hexagonal SmPd2Al3 (P6/mmm) by r²SCAN => density ρ 6.91 g/cm3, energy relative to competing phases -50 meV atom⁻¹, DOS at the Fermi level 0.40 per eV per atom